DFT results

Calculations on WReS2Te2 (P3m1, trigonal) with PBE+D3(BJ) yield an average DOS within approximately ±0.2 eV of the Fermi level of 0.438 states/eV per atom. With rev-vdW-DF2, we obtain for AlSb2BiTe5 (P3m1) (remark: doubtful) an average DOS within approximately ±0.2 eV of the Fermi level of 0.139 states/eV per atom. Measurements on unstrained VPt3 (phase not stated) find an ordered moment of 1 μB (for V, 1.7 K, atomically ordered). Calculations on Cu3Au-type VPt3 (ε_biax = -1.5% in the (111) plane, all other strains zero) with DFT-r2SCAN yield an average DOS within approximately ±0.2 eV of the Fermi level of 0.918 states/eV per atom, a spin polarisation near the Fermi level of 60.76 % and a maximum local spin moment of 1.672 Bohr magnetons. With DFT-PBE, we obtain for NaSrSn2O6 (Cmmm) an average DOS within approximately ±0.2 eV of the Fermi level of 0.604 states/eV per atom.